DFT results

α-Al2O3(0001) slab with a fluorinated surface holding 15.3 F per nm², ligand transfer F* + Al(CH3)3 → CH3* + AlF(CH3)2, which hands CH3 to a top Al atom (originally bonded to 3 O and 3 F), surface unit cell of 1.37 nm²; r²SCAN+rVV10; qTS(F) of the reacting atom (Bader): -0.95 e; qTS(C) of the reacting atom (Bader): -0.94 e